AgRh5Ca2B2 in P4/mbm by r²SCAN -> ε′(633 nm) 0.13, ε_2 at 633 nm 21